Relaxed structures from a DFT study of interstitial H near the interface of Al2SiO5 on GaN(0001)

They can include metastable forms and reference structures, such as a clean host or a free molecule. Learned potentials proposed many of the starting structures, and made any amorphous part.

A periodic cell (Al30Ga75H5N75O76Si15, net moment 1 μB), relaxed in r2SCAN:
276
Lattice="11.4785 0 0 -0.4415 11.47 0 0.5053 -0.5656 23.5528" pbc="T T T"
N 0.474 1.663 0.05
N 10.301 7.853 0.045
N 3.579 0.944 0.065
N 2.701 3.982 0.072
N 8.079 5.564 0.062
N 1.02 10.146 0.05
N 9.38 10.874 0.056
N 4.09 9.403 0.176
Ga 8.463 0.739 0.493
Ga 5.385 1.507 0.51
Ga 7.579 3.741 0.549
Ga 3.622 7.532 0.541
Ga 10.691 3.009 0.64
Ga 4.513 4.526 0.584
Ga 1.421 5.306 0.632
Ga 9.881 6.009 0.61
Ga 6.708 6.837 0.633
Ga 5.912 9.881 0.607
Ga 2.236 2.225 0.705
Ga 0.598 8.336 0.667
Ga 8.935 9.082 0.703
Ga -0.341 11.385 0.719
Ga 2.733 10.662 0.779
N 8.47 0.698 2.47
N 5.394 1.456 2.485
N 7.601 3.751 2.509
N 4.513 4.514 2.546
N 3.62 7.58 2.524
N 5.858 9.891 2.549
N 2.29 2.212 2.623
N 10.693 2.991 2.583
N 1.43 5.312 2.576
N 9.83 6.048 2.559
N 6.727 6.823 2.577
N 0.566 8.346 2.592
N 8.947 9.104 2.618
N -0.348 11.386 2.633
N 2.739 10.649 2.67
Ga 6.72 0.205 3.188
Ga 8.914 2.477 3.176
Ga 5.838 3.243 3.17
Ga 2.752 4.017 3.208
Ga 11.145 4.776 3.219
Ga 8.051 5.533 3.186
Ga 4.95 6.302 3.18
Ga 1.888 7.075 3.244
Ga 10.274 7.822 3.234
Ga 7.166 8.599 3.226
Ga 4.088 9.35 3.213
Ga 9.345 10.904 3.227
Ga 3.647 0.969 3.25
Ga 0.525 1.711 3.261
Ga 0.975 10.122 3.289
N 6.722 0.191 5.142
N 8.927 2.47 5.131
N 5.837 3.24 5.126
N 8.052 5.532 5.14
N 4.95 6.3 5.134
N 3.634 0.949 5.19
N 0.539 1.701 5.203
N 2.745 4.001 5.161
N 11.147 4.767 5.162
N 1.873 7.072 5.185
N 10.271 7.835 5.178
N 7.163 8.599 5.169
N 4.076 9.357 5.163
N 0.981 10.126 5.219
N 9.365 10.894 5.172
Ga 8.486 0.697 5.802
Ga 5.399 1.468 5.798
Ga 2.307 2.224 5.831
Ga 10.688 2.985 5.796
Ga 7.602 3.744 5.772
Ga 4.514 4.519 5.781
Ga 1.433 5.281 5.805
Ga 9.82 6.044 5.786
Ga 6.712 6.804 5.777
Ga 3.647 7.573 5.812
Ga 0.554 8.343 5.848
Ga 8.931 9.105 5.809
Ga 5.836 9.875 5.805
Ga 2.756 10.628 5.838
Ga 11.567 -0.08 5.852
N 5.385 1.468 7.741
N 10.696 2.982 7.747
N 7.602 3.738 7.726
N 4.503 4.517 7.733
N 9.832 6.045 7.73
N 6.705 6.8 7.726
N 11.564 -0.091 7.815
N 8.499 0.69 7.753
N 2.302 2.21 7.796
N 1.435 5.281 7.753
N 3.646 7.567 7.754
N 0.568 8.359 7.799
N 8.935 9.096 7.761
N 5.828 9.873 7.757
N 2.747 10.62 7.801
Ga 8.053 5.538 8.317
Ga 6.718 0.201 8.355
Ga 3.641 0.929 8.418
Ga 0.521 1.701 8.408
Ga 8.935 2.477 8.381
Ga 5.824 3.254 8.369
Ga 2.753 4.01 8.4
Ga 11.152 4.763 8.366
Ga 4.946 6.285 8.408
Ga 1.892 7.061 8.404
Ga 10.275 7.827 8.382
Ga 7.158 8.581 8.367
Ga 4.069 9.331 8.436
Ga 9.347 10.869 8.44
Ga 0.99 10.14 8.487
N 8.074 5.548 10.247
N 6.711 0.225 10.281
N 8.946 2.489 10.345
N 5.815 3.265 10.317
N 11.167 4.754 10.32
N 1.902 7.054 10.34
N 10.311 7.813 10.325
N 7.147 8.564 10.306
N 3.639 0.918 10.389
N 0.501 1.69 10.376
N 2.741 4.004 10.37
N 4.94 6.261 10.368
N 4.068 9.299 10.392
N 9.307 10.852 10.423
N 0.981 10.168 10.51
Ga 5.402 1.467 10.94
Ga 2.287 2.204 10.891
Ga 7.597 3.793 10.855
Ga 9.83 6.039 10.862
Ga 6.717 6.779 10.896
Ga 5.846 9.878 10.888
Ga 8.439 0.712 10.969
Ga 10.696 3.004 10.981
Ga 4.501 4.508 11.04
Ga 1.435 5.299 10.96
Ga 0.589 8.32 10.961
Ga 8.907 9.014 11.021
Ga 11.485 -0.069 11.06
Ga 3.647 7.524 11.125
Ga 2.818 10.598 11.117
H 8.992 8.64 12.502
O 6.016 10.293 12.608
O 7.566 3.831 12.708
O 9.789 5.672 12.714
O 6.831 6.411 12.689
O 8.341 1.079 12.844
O 5.452 1.812 12.808
O 2.236 2.087 12.761
O 0.991 8.175 12.782
O 11.081 0.368 12.918
O 11.098 3.154 12.896
O 4.164 4.165 12.912
O 1.187 5.459 12.864
O 3.582 7.083 12.911
O 3.316 10.495 12.891
Al 7.108 2.26 13.411
Al 0.612 1.773 13.513
Al 11.145 4.831 13.478
Al 8.182 5.43 13.503
Al 3.867 2.251 13.6
Al 2.141 6.679 13.779
Al 9.503 0.184 13.891
O 8.138 10.095 14.038
Si 6.452 10.071 14.099
Si 0.561 8.832 14.199
Al 6.352 7.052 14.293
Si 4.273 4.78 14.435
O 1.337 10.225 14.446
Si 2.87 10.827 14.382
O 10.501 8.896 14.475
O 8.131 7.039 14.622
O 3.46 0.926 14.69
O 5.951 8.656 14.677
Al 8.842 8.633 14.845
O 8.714 4.483 14.894
O 5.546 5.616 14.862
O 6.461 -0.261 15.128
O 7.124 2.393 15.085
O 4.095 3.267 15.132
O 2.93 5.507 15.083
O 1.151 7.551 15.109
O 0.771 1.699 15.188
O 11.183 5.232 15.258
O 9.719 0.735 15.482
O 3.551 10.283 15.837
Si 9.752 4.747 16.018
Al 0.081 6.741 16.431
O 8.689 9.203 16.441
Al 5.593 -0.366 16.605
Al 1.043 0.797 16.569
Si 6.665 2.433 16.57
Al 3.609 2.365 16.702
O 5.298 1.511 16.827
O 10.089 3.354 16.845
O 1.751 3.481 16.92
Al 2.758 5.001 16.915
O 9.704 6.106 16.949
O 0.742 10.55 16.877
Al 9.486 1.394 17.005
O 6.584 3.883 17.22
O 2.669 0.956 17.306
O 1.447 6.134 17.402
Al 2.651 10.629 17.386
O 7.767 1.603 17.53
O 11.175 8.109 17.463
O 3.882 6.601 17.606
O 6.73 6.796 17.634
Al 11.708 3.23 17.68
O 3.972 3.85 17.735
O 6.554 10.134 17.715
Si 8.165 9.695 17.829
O 11.299 1.383 17.879
Si 0.394 9.409 17.992
Al 8.436 6.734 18.198
O 2.039 9.046 18.187
O 4.218 10.804 18.195
O 9.358 -0.29 18.261
Si 5.33 6.84 18.392
Al 2.392 7.295 18.378
Al 5.521 4.035 18.582
O 8.411 8.433 18.836
O 11.313 4.11 19.128
O 4.965 8.285 19.158
Al 5.501 10.142 19.164
O 11.258 10.194 19.228
Al 10.755 0.147 19.251
O 8.82 5.314 19.258
Al 7.54 1.724 19.382
O 9.167 2.543 19.435
O 5.387 5.578 19.464
O 6.181 2.788 19.631
Si 9.761 4.093 19.641
O 7.036 0.069 19.957
O 2.145 6.991 20.015
O 10.705 0.894 20.899
Al 4.625 8.254 20.944
O 5.38 9.907 21.028
O 6.369 7.451 21.237
O 1.83 -0.378 21.303
O 7.674 1.956 21.322
O 1.424 2.553 21.295
O 10.134 3.824 21.269
O 2.336 4.707 21.269
O 9.441 7.325 21.274
O 8.045 9.848 21.308
O 4.608 2.575 21.414
O 0.363 6.046 21.449
O 0.327 8.639 21.447
O 3.038 9.017 21.4
Al 9.45 2.141 21.528
Si 6.238 2.904 21.51
O 6.692 4.451 21.469
Al 5.687 5.843 21.544
Si 2.389 6.333 21.47
O 4.064 6.628 21.451
Si 6.744 10.766 21.467
Al 0.474 4.219 21.562
Al 7.944 8.124 21.641
Al 0.862 0.967 21.748
Al 3.055 3.19 21.783
Si 10.922 7.332 21.85
Si 1.607 9.587 21.831
H 4.006 0.331 22.599
H 8.551 5.008 22.594
H 9.893 10.242 22.589
H 4.4 9.118 22.775
N 7.16 -0.345 23.226
N 2.331 6.536 23.343
N 9.472 1.942 23.416
N 6.319 2.696 23.406
N 11.701 4.178 23.494
N 5.483 5.742 23.517
N 7.732 8.045 23.548

A periodic cell (Al30Ga75H5N75O76Si15, net moment 1 μB), relaxed in r2SCAN:
276
Lattice="11.4785 0 0 -0.4415 11.47 0 0.5053 -0.5656 23.5528" pbc="T T T"
N 3.583 0.912 0.022
N 0.468 1.664 0.046
N 2.699 3.981 0.038
N 8.094 5.521 0.048
N 10.24 7.829 0.024
N 7.227 8.605 0.022
N 0.986 10.133 0.031
N 9.382 10.87 0.061
Ga 8.464 0.727 0.499
Ga 5.377 1.494 0.499
Ga 7.562 3.715 0.547
Ga 10.683 3.005 0.629
Ga 4.506 4.513 0.588
Ga 1.401 5.263 0.606
Ga 9.885 5.983 0.596
Ga 6.781 6.805 0.617
Ga 5.891 9.896 0.557
Ga 2.807 10.553 0.61
Ga 2.246 2.198 0.669
Ga 0.493 8.368 0.651
Ga 8.923 9.085 0.706
Ga -0.335 11.389 0.718
Ga 4.089 7.643 0.813
N 8.483 0.69 2.475
N 5.402 1.445 2.475
N 7.603 3.74 2.509
N 1.442 5.308 2.549
N 9.84 6.037 2.55
N 5.861 9.887 2.525
N 2.3 2.204 2.594
N 10.7 2.988 2.574
N 4.519 4.504 2.552
N 6.744 6.808 2.575
N 3.679 7.579 2.643
N 0.572 8.332 2.568
N 8.958 9.099 2.622
N 2.766 10.619 2.562
N -0.336 11.38 2.629
Ga 6.731 0.198 3.177
Ga 3.648 0.938 3.2
Ga 0.536 1.708 3.245
Ga 8.923 2.47 3.173
Ga 5.843 3.223 3.169
Ga 2.759 4.002 3.198
Ga 11.155 4.769 3.211
Ga 8.068 5.518 3.188
Ga 5.001 6.252 3.246
Ga 1.89 7.064 3.228
Ga 10.278 7.812 3.233
Ga 7.171 8.596 3.216
Ga 4.105 9.397 3.25
Ga 1.01 10.119 3.244
Ga 9.359 10.898 3.227
N 6.734 0.185 5.135
N 8.938 2.467 5.128
N 5.845 3.231 5.125
N 8.065 5.526 5.141
N 3.639 0.937 5.155
N 0.549 1.698 5.189
N 2.755 3.995 5.151
N 11.161 4.764 5.153
N 4.972 6.285 5.172
N 1.886 7.068 5.169
N 10.282 7.83 5.174
N 7.171 8.595 5.163
N 4.089 9.366 5.183
N 1 10.122 5.186
N 9.376 10.89 5.17
Ga 11.583 -0.086 5.835
Ga 8.497 0.694 5.798
Ga 5.403 1.456 5.785
Ga 2.319 2.214 5.816
Ga 10.7 2.981 5.79
Ga 7.611 3.737 5.772
Ga 4.522 4.5 5.794
Ga 1.445 5.277 5.8
Ga 9.834 6.038 5.783
Ga 6.736 6.803 5.793
Ga 3.657 7.572 5.81
Ga 0.569 8.344 5.833
Ga 8.94 9.102 5.804
Ga 5.854 9.874 5.814
Ga 2.76 10.632 5.841
N 8.508 0.69 7.748
N 5.391 1.464 7.731
N 10.707 2.981 7.74
N 7.61 3.737 7.725
N 4.511 4.512 7.739
N 1.446 5.28 7.745
N 9.842 6.042 7.724
N 6.719 6.802 7.737
N 11.575 -0.093 7.799
N 2.313 2.208 7.784
N 3.655 7.567 7.751
N 0.579 8.36 7.785
N 8.942 9.096 7.756
N 5.841 9.872 7.761
N 2.755 10.62 7.799
Ga 8.064 5.535 8.319
Ga 6.728 0.202 8.355
Ga 3.649 0.928 8.418
Ga 0.531 1.699 8.4
Ga 8.946 2.477 8.378
Ga 5.833 3.248 8.37
Ga 2.759 4.007 8.4
Ga 11.162 4.763 8.363
Ga 4.955 6.284 8.409
Ga 1.9 7.062 8.399
Ga 10.285 7.826 8.373
Ga 7.169 8.584 8.379
Ga 4.08 9.332 8.437
Ga 9.359 10.87 8.434
Ga 0.997 10.141 8.482
N 8.082 5.55 10.245
N 6.72 0.23 10.278
N 8.955 2.492 10.34
N 5.822 3.266 10.317
N 11.175 4.758 10.316
N 1.907 7.057 10.333
N 10.316 7.814 10.311
N 7.155 8.571 10.318
N 3.646 0.919 10.388
N 0.509 1.693 10.366
N 2.747 4.007 10.369
N 4.946 6.263 10.367
N 4.079 9.302 10.391
N 9.317 10.857 10.417
N 0.987 10.172 10.5
Ga 5.41 1.468 10.942
Ga 2.293 2.207 10.889
Ga 7.606 3.796 10.856
Ga 9.838 6.042 10.862
Ga 6.724 6.781 10.898
Ga 0.591 8.325 10.95
Ga 5.853 9.887 10.905
Ga 8.448 0.716 10.969
Ga 10.705 3.008 10.979
Ga 4.508 4.51 11.045
Ga 1.44 5.303 10.963
Ga 8.92 9.019 11.021
Ga 11.493 -0.063 11.059
Ga 3.65 7.527 11.122
Ga 2.823 10.596 11.119
H 9.031 8.651 12.501
O 6.014 10.35 12.617
O 7.574 3.835 12.706
O 9.791 5.679 12.711
O 6.838 6.41 12.687
O 8.351 1.091 12.841
O 5.456 1.818 12.805
O 2.238 2.095 12.754
O 0.968 8.186 12.764
O 11.089 0.377 12.916
O 11.101 3.163 12.889
O 4.167 4.167 12.916
O 1.188 5.462 12.866
O 3.579 7.086 12.905
O 3.315 10.466 12.89
Al 7.112 2.266 13.408
Al 0.617 1.786 13.513
Al 11.143 4.838 13.486
Al 8.188 5.432 13.51
Al 3.868 2.25 13.601
Al 2.151 6.672 13.786
Al 9.509 0.194 13.892
O 8.144 10.103 14.022
Si 6.456 10.087 14.104
Si 0.557 8.836 14.187
Al 6.351 7.052 14.287
Si 4.278 4.776 14.444
O 1.335 10.224 14.44
Si 2.872 10.817 14.381
O 10.499 8.89 14.493
O 8.129 7.042 14.624
O 5.947 8.66 14.641
O 3.46 0.916 14.668
O 8.731 4.482 14.895
O 5.555 5.612 14.857
Al 8.836 8.64 14.85
O 7.109 2.405 15.08
O 4.091 3.262 15.135
O 2.938 5.51 15.09
O 1.163 7.557 15.086
O 6.48 -0.271 15.167
O 0.781 1.746 15.187
O 11.177 5.257 15.261
O 9.728 0.761 15.478
O 3.551 10.289 15.842
Si 9.751 4.766 16.035
Al 0.082 6.767 16.411
O 8.62 9.23 16.429
Al 5.608 -0.377 16.648
Al 1.045 0.851 16.574
Si 6.664 2.442 16.57
Al 3.637 2.385 16.724
O 5.3 1.52 16.837
O 10.091 3.392 16.886
Al 2.753 5.028 16.936
O 0.732 10.603 16.864
Al 9.476 1.368 17.022
O 1.729 3.521 16.975
O 9.688 6.126 16.96
O 6.593 3.894 17.218
O 2.674 0.993 17.305
O 1.453 6.184 17.377
O 11.154 8.156 17.395
Al 2.644 10.662 17.38
O 7.756 1.602 17.522
O 3.893 6.624 17.638
Al 11.693 3.252 17.734
O 3.984 3.88 17.731
O 6.699 6.787 17.727
Si 8.129 9.698 17.836
O 6.514 10.12 17.761
O 11.289 1.399 17.892
Si 0.376 9.441 17.953
O 9.345 -0.281 18.241
Al 8.419 6.739 18.217
O 2.019 9.083 18.154
O 4.197 10.816 18.213
Al 2.412 7.354 18.345
Si 5.301 6.902 18.497
Al 5.533 4.079 18.58
O 8.424 8.442 18.832
O 11.303 4.083 19.223
Al 5.416 10.059 19.215
O 11.232 10.194 19.204
Al 10.734 0.146 19.25
O 8.796 5.298 19.257
O 4.935 8.297 19.272
Al 7.511 1.717 19.375
O 9.141 2.526 19.427
O 5.341 5.588 19.531
O 6.174 2.814 19.625
Si 9.714 4.073 19.66
O 2.034 6.988 19.939
O 7.056 0.071 19.956
O 10.658 0.887 20.903
O 5.327 10.002 21.083
O 2.287 4.684 21.181
O 1.729 -0.39 21.286
O 7.64 1.969 21.329
O 1.394 2.534 21.274
O 10.058 3.803 21.292
Si 2.315 6.31 21.342
O 9.357 7.279 21.267
O 6.305 7.479 21.342
O 8.011 9.837 21.324
O 4.582 2.558 21.398
O 0.259 6.01 21.377
O 0.219 8.628 21.439
O 2.913 9.021 21.363
Al 9.408 2.12 21.539
Si 6.206 2.913 21.501
Al 0.421 4.194 21.472
O 6.629 4.466 21.493
Al 5.61 5.863 21.477
O 3.966 6.636 21.507
Al 4.58 8.401 21.508
Si 6.731 10.792 21.464
Al 0.812 0.968 21.749
Al 3.026 3.185 21.743
Al 7.898 8.12 21.667
Si 10.845 7.297 21.818
Si 1.504 9.577 21.806
H 4.045 0.345 22.553
H 8.565 4.969 22.581
H 9.893 10.232 22.594
N 7.177 -0.331 23.235
N 2.084 6.51 23.199
H 2.999 6.925 23.332
N 9.46 1.926 23.424
N 6.298 2.688 23.409
N 11.692 4.161 23.454
N 5.525 5.712 23.534
N 4.644 8.741 23.501

A periodic cell (Al30Ga75H5N75O76Si15, charge -1), relaxed in r2SCAN:
276
Lattice="11.4785 0 0 -0.4415 11.47 0 0.5053 -0.5656 23.5528" pbc="T T T"
N 0.491 1.728 0.042
N 8.117 5.567 0.027
N 10.34 7.87 0.017
N 7.271 8.613 0.036
N 4.12 9.43 0.002
N 1.029 10.185 0.027
N 3.592 0.951 0.116
N 2.772 4.007 0.075
N 9.418 10.907 0.077
Ga 8.497 0.752 0.526
Ga 5.382 1.506 0.549
Ga 7.571 3.747 0.474
Ga 3.732 7.61 0.512
Ga 10.674 3.038 0.589
Ga 4.55 4.593 0.57
Ga 1.488 5.321 0.602
Ga 9.925 6.032 0.564
Ga 6.789 6.862 0.643
Ga 0.631 8.373 0.619
Ga 5.894 9.869 0.558
Ga 2.269 2.259 0.673
Ga 8.984 9.104 0.671
Ga 2.809 10.625 0.66
Ga -0.301 11.437 0.681
N 8.498 0.706 2.497
N 5.418 1.463 2.52
N 7.614 3.759 2.475
N 4.546 4.535 2.55
N 9.852 6.056 2.535
N 3.661 7.585 2.517
N 5.881 9.892 2.537
N 2.309 2.227 2.616
N 10.695 3.001 2.555
N 1.462 5.32 2.564
N 6.77 6.826 2.593
N 0.594 8.352 2.562
N 8.98 9.115 2.606
N 2.772 10.64 2.607
N -0.319 11.402 2.612
Ga 6.739 0.198 3.174
Ga 3.654 0.956 3.205
Ga 0.541 1.727 3.219
Ga 8.924 2.493 3.152
Ga 5.86 3.254 3.152
Ga 2.782 4.025 3.179
Ga 11.171 4.783 3.171
Ga 8.081 5.529 3.161
Ga 4.986 6.315 3.167
Ga 1.92 7.086 3.204
Ga 10.302 7.829 3.197
Ga 7.196 8.612 3.197
Ga 4.112 9.361 3.177
Ga 1.014 10.132 3.231
Ga 9.381 10.909 3.202
N 6.733 0.18 5.136
N 8.934 2.467 5.114
N 5.849 3.235 5.117
N 2.764 3.997 5.143
N 11.161 4.761 5.13
N 8.065 5.522 5.125
N 4.968 6.298 5.129
N 4.092 9.353 5.146
N 3.645 0.935 5.164
N 0.548 1.697 5.174
N 1.89 7.07 5.158
N 10.285 7.828 5.152
N 7.178 8.596 5.154
N 1 10.119 5.178
N 9.38 10.887 5.154
Ga 11.586 -0.092 5.806
Ga 8.496 0.688 5.773
Ga 5.408 1.457 5.772
Ga 2.322 2.213 5.787
Ga 10.697 2.978 5.758
Ga 7.611 3.738 5.753
Ga 4.53 4.516 5.76
Ga 1.448 5.277 5.766
Ga 9.833 6.036 5.75
Ga 6.73 6.801 5.759
Ga 3.661 7.569 5.789
Ga 0.568 8.338 5.808
Ga 8.944 9.096 5.782
Ga 5.849 9.863 5.79
Ga 2.768 10.617 5.81
N 8.495 0.668 7.722
N 5.391 1.444 7.724
N 10.696 2.954 7.713
N 7.602 3.718 7.706
N 4.512 4.501 7.716
N 1.441 5.264 7.718
N 9.828 6.024 7.696
N 6.708 6.785 7.716
N 3.65 7.549 7.737
N 8.934 9.074 7.738
N 5.834 9.85 7.748
N 11.571 -0.124 7.768
N 2.312 2.186 7.755
N 0.565 8.338 7.763
N 2.751 10.594 7.781
Ga 6.722 0.176 8.349
Ga 8.928 2.45 8.349
Ga 11.151 4.742 8.316
Ga 8.051 5.515 8.299
Ga 3.646 0.904 8.394
Ga 0.53 1.666 8.35
Ga 5.825 3.232 8.354
Ga 2.757 3.985 8.358
Ga 4.948 6.268 8.4
Ga 1.889 7.048 8.373
Ga 10.274 7.803 8.354
Ga 7.162 8.561 8.37
Ga 4.077 9.309 8.426
Ga 9.348 10.852 8.4
Ga 0.989 10.11 8.46
N 8.058 5.51 10.225
N 6.707 0.189 10.279
N 0.508 1.627 10.304
N 8.924 2.448 10.308
N 5.807 3.234 10.301
N 2.738 3.965 10.321
N 11.155 4.714 10.259
N 1.882 7.038 10.306
N 10.291 7.773 10.292
N 7.146 8.535 10.319
N 3.637 0.882 10.366
N 4.929 6.237 10.368
N 4.069 9.267 10.38
N 9.294 10.834 10.365
N 0.967 10.119 10.483
Ga 9.819 5.994 10.833
Ga 5.4 1.437 10.934
Ga 2.275 2.168 10.855
Ga 10.694 2.939 10.873
Ga 7.59 3.757 10.86
Ga 1.43 5.265 10.885
Ga 6.715 6.741 10.907
Ga 5.841 9.849 10.92
Ga 11.466 -0.118 11.024
Ga 8.436 0.68 10.975
Ga 4.488 4.474 11.025
Ga 0.558 8.278 10.964
Ga 8.915 9.001 11.007
Ga 3.618 7.495 11.122
Ga 2.803 10.559 11.095
H 9.115 8.789 12.503
O 5.988 10.284 12.642
O 2.211 2.017 12.715
O 11.081 3.004 12.732
O 7.554 3.771 12.705
O 9.784 5.591 12.666
O 6.845 6.356 12.693
O 5.444 1.771 12.798
O 1.174 5.378 12.751
O 0.812 8.084 12.806
O 11.04 0.254 12.88
O 8.328 1.01 12.86
O 4.126 4.116 12.88
O 3.463 7.053 12.894
O 3.245 10.378 12.867
Al 11.153 4.661 13.328
Al 7.102 2.213 13.443
Al 0.578 1.667 13.454
Al 8.207 5.381 13.533
Al 3.838 2.173 13.576
Al 2.026 6.6 13.757
Al 9.469 0.071 13.923
Si 6.399 9.997 14.141
O 8.08 9.988 14.112
Si 0.441 8.748 14.246
Al 6.334 6.977 14.305
Si 4.212 4.719 14.412
O 1.289 10.105 14.448
Si 2.812 10.728 14.364
O 3.436 0.83 14.623
O 5.864 8.57 14.647
O 10.408 8.903 14.626
O 8.096 6.988 14.657
O 5.482 5.554 14.833
O 8.735 4.406 14.877
O 11.35 4.681 15.031
O 2.856 5.447 15.047
O 0.717 1.514 15.114
O 7.033 2.358 15.121
O 4.008 3.203 15.097
O 1.011 7.427 15.122
Al 8.765 8.568 15.052
O 6.414 -0.357 15.202
O 9.624 0.65 15.513
O 3.48 10.214 15.823
Si 9.939 4.551 15.873
Al 0.948 0.707 16.556
Si 6.583 2.445 16.616
Al 11.555 6.76 16.616
O 8.479 9.175 16.612
Al 5.5 -0.351 16.654
Al 3.501 2.325 16.686
O 5.209 1.504 16.839
O 10.061 3.176 16.805
O 1.662 3.335 16.835
Al 2.553 4.872 16.801
O 10.079 5.872 16.766
O 0.648 10.465 16.893
Al 9.403 1.347 17.038
O 2.598 0.883 17.241
O 6.435 3.898 17.245
Al 2.539 10.553 17.348
O 1.523 6.14 17.452
O 7.693 1.683 17.617
O 11.092 8.083 17.625
Al 11.643 3.115 17.669
O 3.822 3.894 17.664
O 3.961 6.957 17.662
O 11.293 1.309 17.895
O 6.473 10.314 17.944
O 6.735 6.869 18.004
Si 8.061 9.754 18.005
Si 0.314 9.397 18.095
O 4.083 10.741 18.173
O 9.313 -0.239 18.29
O 1.956 9.039 18.259
Al 2.435 7.321 18.462
Al 5.328 4.082 18.568
Si 5.272 6.978 18.61
O 11.417 4.095 19.066
O 8.25 8.629 19.145
Al 8.035 6.836 19.232
Al 5.264 10.021 19.198
Al 10.7 0.182 19.32
O 8.995 5.363 19.314
O 11.173 10.212 19.293
O 9.232 2.643 19.398
Al 7.545 2.117 19.453
O 5.167 5.584 19.506
O 5.915 2.748 19.598
O 5.038 8.328 19.563
Si 9.918 4.142 19.684
O 2.215 7.023 20.111
O 7.937 0.774 20.702
O 10.735 1.01 20.899
O 7.149 6.64 20.869
O 5.533 10.513 20.882
O 9.49 7.502 21.238
O 1.69 -0.306 21.29
O 1.576 2.655 21.303
O 7.587 3.051 21.267
O 10.27 3.768 21.273
O 2.456 4.799 21.346
O 3.039 9.339 21.299
Al 9.299 2.153 21.437
Al 5.645 5.867 21.45
O 0.238 5.993 21.385
O 0.42 8.615 21.422
O 4.532 1.912 21.515
Si 5.933 2.821 21.549
O 5.056 4.212 21.544
Si 2.623 6.407 21.525
O 8.136 9.874 21.458
Al 0.586 4.249 21.586
O 4.217 6.918 21.579
Al 4.64 8.736 21.592
Si 6.975 10.948 21.578
Al 0.877 1.119 21.721
Al 3.321 3.256 21.741
Al 7.891 8.126 21.673
Si 10.958 7.34 21.797
H 6.209 8.454 21.787
Si 1.576 9.693 21.801
H 4.103 0.471 22.644
H 8.615 5.043 22.558
H 9.889 10.281 22.608
N 7.219 -0.313 23.341
N 9.429 1.94 23.368
N 6.289 2.688 23.424
N 2.4 6.574 23.356
N 11.754 4.204 23.517
N 5.608 5.796 23.516
